Relaxed structures from a DFT study of one impact of a neutral 25 eV Ar atom on initially bare Si(100), with buckled dimers (p(2×2)), after adding 16.9 F per nm²; incident along the normal, aimed at a point 0.1 Å from the highest Si atom, on a line that passes 1.43 Å from F 0.7 Å above the top and 1.53 Å from F 0.7 Å above the top

They can include metastable forms, forms that only their symmetry keeps from distorting, and reference structures, such as a clean host or a free molecule. Many lattices were held, and may come from another functional. Learned potentials proposed many of the starting structures, and made any amorphous part.

A slab (40 F, 32 H and 112 Si atoms), relaxed in r2SCAN with the first 64 atoms held:
184
Lattice="10.8715 10.8715 0 -10.8715 10.8715 0 0 0 24.7" pbc="T T F"
H -1.903 3.509 2
H 3.515 3.532 2.007
H -0.791 4.621 2
H 4.622 4.638 2.007
H -4.622 6.233 2.007
H 0.791 6.251 2
H -3.515 7.339 2.007
H 1.903 7.362 2
H -7.338 8.945 2
H 3.533 8.945 2
H -1.92 8.968 2.007
H 8.951 8.968 2.007
H -6.227 10.056 2
H -0.814 10.074 2.007
H 4.644 10.056 2
H 10.057 10.074 2.007
H -10.057 11.669 2.007
H -4.644 11.687 2
H 0.814 11.669 2.007
H 6.227 11.687 2
H -8.951 12.775 2.007
H -3.533 12.798 2
H 1.92 12.775 2.007
H 7.338 12.798 2
H -1.903 14.381 2
H 3.515 14.404 2.007
H -0.791 15.492 2
H 4.621 15.51 2.007
H -4.622 17.105 2.007
H 0.791 17.123 2
H -3.515 18.211 2.007
H 1.903 18.234 2
Si 0 0 2.929
Si -2.718 2.718 2.929
Si 2.718 2.718 2.929
Si -5.436 5.436 2.929
Si 0 5.436 2.929
Si 5.436 5.436 2.929
Si -8.154 8.154 2.929
Si -2.718 8.154 2.929
Si 2.718 8.154 2.929
Si 8.154 8.154 2.929
Si -5.436 10.872 2.929
Si 0 10.872 2.929
Si 5.436 10.872 2.929
Si -2.718 13.589 2.929
Si 2.718 13.589 2.929
Si 0 16.307 2.929
Si -1.359 1.359 4.287
Si -4.077 4.077 4.287
Si 1.359 4.077 4.287
Si -6.795 6.795 4.287
Si -1.359 6.795 4.287
Si 4.077 6.795 4.287
Si -9.513 9.513 4.287
Si -4.077 9.513 4.287
Si 1.359 9.513 4.287
Si 6.795 9.513 4.287
Si -6.795 12.231 4.287
Si -1.359 12.231 4.287
Si 4.077 12.231 4.287
Si -4.077 14.948 4.287
Si 1.359 14.948 4.287
Si -1.359 17.666 4.287
Si 2.731 5.425 5.625
Si 0.016 8.149 5.582
Si -2.705 10.86 5.625
Si 8.167 10.86 5.625
Si -5.42 13.584 5.583
Si 5.452 13.584 5.582
Si 2.731 16.297 5.625
Si 0.016 19.02 5.582
Si -0.005 2.721 5.651
Si -2.725 5.43 5.709
Si -5.439 8.155 5.653
Si 5.432 8.155 5.653
Si -8.161 10.866 5.709
Si 2.711 10.866 5.709
Si -0.005 13.592 5.651
Si -2.725 16.301 5.709
Si 1.356 6.811 6.927
Si -1.316 9.488 6.931
Si -4.08 12.246 6.927
Si 6.791 12.246 6.927
Si -6.752 14.925 6.931
Si 4.12 14.925 6.931
Si 1.356 17.682 6.927
Si -1.316 20.36 6.931
Si 1.311 1.382 7.063
Si -1.333 4.043 7.074
Si -4.123 6.816 7.066
Si 6.749 6.816 7.066
Si -6.769 9.478 7.074
Si 4.103 9.478 7.074
Si 1.311 12.254 7.063
Si -1.333 14.915 7.074
Si 2.715 2.808 8.314
Si 0.03 5.51 8.344
Si -2.717 8.241 8.317
Si 8.155 8.241 8.317
Si -5.407 10.946 8.343
Si 5.465 10.946 8.343
Si 2.716 13.679 8.314
Si 0.03 16.381 8.344
Si 5.355 5.415 8.394
Si 2.693 8.075 8.379
Si -0.082 10.855 8.391
Si 10.789 10.855 8.391
Si -2.743 13.511 8.378
Si 8.128 13.511 8.378
Si 5.355 16.287 8.394
Si 2.693 18.947 8.379
Si 1.841 4.612 9.567
Si -3.595 10.046 9.564
Si 7.277 10.046 9.564
Si 1.841 15.483 9.567
Si 3.56 6.275 9.702
Si -1.38 6.879 9.675
Si 1.331 9.498 9.666
Si -1.877 11.711 9.7
Si 8.995 11.711 9.7
Si -6.821 12.317 9.669
Si 4.05 12.317 9.669
Si -4.105 14.926 9.671
Si 6.767 14.926 9.671
Si 3.56 17.146 9.702
Si -1.38 17.751 9.675
Si 1.331 20.37 9.666
F 0.57 2.214 10.786
F -1.273 4.042 10.788
Si -2.438 5.166 10.837
F -4.869 7.652 10.79
F 6.002 7.652 10.79
F -6.708 9.482 10.789
F 4.164 9.482 10.789
Si -7.874 10.604 10.836
Si 2.998 10.604 10.836
F 0.57 13.086 10.786
F -1.273 14.914 10.788
Si -2.438 16.037 10.837
Si 0.125 8.049 11.016
Si -5.317 13.475 11.018
Si 5.555 13.475 11.018
Si 0.125 18.921 11.016
Si 1.327 3.443 11.509
Si -4.105 8.88 11.508
Si 6.767 8.88 11.508
Si 1.327 14.314 11.509
F 1.1 6.897 11.58
F -4.371 12.298 11.579
F 6.501 12.298 11.579
F 1.1 17.769 11.58
Si 3.835 6.41 12.062
Si -1.608 11.849 12.06
Si 9.264 11.849 12.06
Si 3.835 17.282 12.062
F 2.567 2.697 12.152
F -2.868 8.13 12.152
F 8.003 8.13 12.152
F 2.567 13.569 12.152
F -0.405 8.804 12.306
F -5.839 14.233 12.31
F 5.033 14.233 12.31
F -0.405 19.676 12.306
F -2.73 5.429 12.369
F -8.169 10.864 12.367
F 2.703 10.864 12.367
F -2.73 16.3 12.369
F -0.151 0.635 12.57
F -5.584 6.048 12.567
F 5.288 6.048 12.567
F -0.151 11.507 12.57
F -2.016 2.347 12.732
F 0.468 3.971 12.718
F 2.895 5.32 12.741
F -7.421 7.787 12.735
F 3.451 7.787 12.735
F -4.956 9.419 12.717
F 5.915 9.418 12.717
F -2.537 10.751 12.74
F 8.335 10.75 12.74
F -2.016 13.218 12.732
F 0.468 14.843 12.718
F 2.895 16.191 12.741

A slab after an impact (38 F, 32 H and 111 Si atoms), relaxed in r2SCAN with the first 64 atoms held:
181
Lattice="10.8715 10.8715 0 -10.8715 10.8715 0 0 0 24.7" pbc="T T F"
H -1.903 3.509 2
H 3.515 3.532 2.007
H -0.791 4.621 2
H 4.622 4.638 2.007
H -4.622 6.233 2.007
H 0.791 6.251 2
H -3.515 7.339 2.007
H 1.903 7.362 2
H -7.338 8.945 2
H 3.533 8.945 2
H -1.92 8.968 2.007
H 8.951 8.968 2.007
H -6.227 10.056 2
H -0.814 10.074 2.007
H 4.644 10.056 2
H 10.057 10.074 2.007
H -10.057 11.669 2.007
H -4.644 11.687 2
H 0.814 11.669 2.007
H 6.227 11.687 2
H -8.951 12.775 2.007
H -3.533 12.798 2
H 1.92 12.775 2.007
H 7.338 12.798 2
H -1.903 14.381 2
H 3.515 14.404 2.007
H -0.791 15.492 2
H 4.621 15.51 2.007
H -4.622 17.105 2.007
H 0.791 17.123 2
H -3.515 18.211 2.007
H 1.903 18.234 2
Si 0 0 2.929
Si -2.718 2.718 2.929
Si 2.718 2.718 2.929
Si -5.436 5.436 2.929
Si 0 5.436 2.929
Si 5.436 5.436 2.929
Si -8.154 8.154 2.929
Si -2.718 8.154 2.929
Si 2.718 8.154 2.929
Si 8.154 8.154 2.929
Si -5.436 10.872 2.929
Si 0 10.872 2.929
Si 5.436 10.872 2.929
Si -2.718 13.589 2.929
Si 2.718 13.589 2.929
Si 0 16.307 2.929
Si -1.359 1.359 4.287
Si -4.077 4.077 4.287
Si 1.359 4.077 4.287
Si -6.795 6.795 4.287
Si -1.359 6.795 4.287
Si 4.077 6.795 4.287
Si -9.513 9.513 4.287
Si -4.077 9.513 4.287
Si 1.359 9.513 4.287
Si 6.795 9.513 4.287
Si -6.795 12.231 4.287
Si -1.359 12.231 4.287
Si 4.077 12.231 4.287
Si -4.077 14.948 4.287
Si 1.359 14.948 4.287
Si -1.359 17.666 4.287
Si 2.707 5.451 5.617
Si -0.011 8.16 5.57
Si 5.435 8.156 5.639
Si -2.713 10.858 5.617
Si 8.159 10.862 5.63
Si -5.437 13.602 5.594
Si 0.019 13.578 5.645
Si 5.449 13.581 5.583
Si 2.728 16.297 5.631
Si 0.013 19.021 5.591
Si -0.015 2.731 5.652
Si -2.729 5.436 5.707
Si -5.453 8.169 5.656
Si -8.171 10.881 5.726
Si 2.718 10.864 5.701
Si -2.674 16.274 5.671
Si 4.078 4.086 6.943
Si 1.305 6.812 6.901
Si -1.34 9.487 6.938
Si -4.084 12.244 6.91
Si 6.759 12.22 6.939
Si 4.11 14.911 6.932
Si 1.364 17.696 6.94
Si -1.312 20.376 6.94
Si -4.024 17.707 6.976
Si 1.302 1.416 7.081
Si -1.34 4.054 7.077
Si -4.132 6.826 7.058
Si -6.786 9.488 7.092
Si 4.101 9.477 7.057
Si 1.324 12.241 7.072
Si -1.296 14.902 7.059
Si -5.218 16.138 8.218
Si 2.698 8.039 8.272
Si -2.735 8.235 8.34
Si 8.155 8.258 8.332
Si -5.415 10.971 8.343
Si -2.653 13.426 8.331
Si 8.116 13.5 8.344
Si 2.735 13.652 8.341
Si 0.041 16.378 8.34
Si 2.662 2.891 8.359
Si 0.009 5.526 8.371
Si -0.068 10.826 8.391
Si 5.429 10.925 8.389
Si 10.793 10.859 8.409
Si 5.347 16.291 8.366
Si 2.684 18.959 8.424
F 4.883 6.174 9.438
Si 1.848 4.745 9.637
Si 1.382 9.437 9.575
Si 7.223 10.009 9.627
Si -3.62 10.054 9.582
Si -6.847 12.365 9.623
Si -3.959 14.799 9.65
Si 6.764 14.921 9.605
Si 1.845 15.462 9.567
Si -1.39 6.884 9.723
Si -1.85 11.672 9.712
Si 8.963 11.706 9.672
Si 3.572 17.123 9.704
Si -1.378 17.761 9.659
Si 1.316 20.384 9.74
Si 4.033 12.281 9.759
Si 3.176 6.708 10.186
F -1.319 3.969 10.75
Si -2.456 5.122 10.822
F -4.908 7.651 10.788
F -6.709 9.58 10.784
Si -7.885 10.691 10.846
F 0.577 13.057 10.845
F -1.15 14.99 10.792
Si -2.387 16.033 10.823
Si 2.83 10.638 10.928
Si -0.008 8.268 11.014
Si 5.568 13.529 11.015
Si -5.582 13.779 10.959
Si 0.15 18.844 11.046
F 0.74 2.395 11.34
F 5.838 7.708 11.258
F 3.992 9.624 11.373
F -6.392 15.093 11.39
F 1.14 17.617 11.388
Si -4.151 8.874 11.521
Si 1.343 14.308 11.521
Si 1.296 3.848 11.717
Si 6.765 8.936 11.666
F -0.786 9.46 11.762
F 6.547 12.487 11.753
Si 9.477 11.764 11.973
Si -1.861 12.031 12.06
Si 3.801 17.308 12.069
F 0.028 0.224 12.18
F 0.721 7.43 12.158
F -2.917 8.132 12.178
F 8.084 8.204 12.157
F 2.62 13.618 12.156
F 4.999 14.458 12.171
F -2.836 5.311 12.348
F 2.071 11.016 12.273
F -5.152 13.032 12.294
F -2.734 16.309 12.343
F -8.1 11.077 12.365
F -2.534 13.436 12.362
F -0.287 19.334 12.484
F 0.257 4.652 12.59
F -7.595 7.846 12.572
F 2.461 3.525 12.739
F -5.658 6.206 12.742
F -5.014 9.389 12.732
F 8.522 10.759 12.747
F -2.869 10.981 12.706
F 0.503 14.856 12.737
F -1.504 2.25 12.767
F 2.883 16.207 12.754
F 6.119 9.652 12.91
F -0.558 11.954 12.943
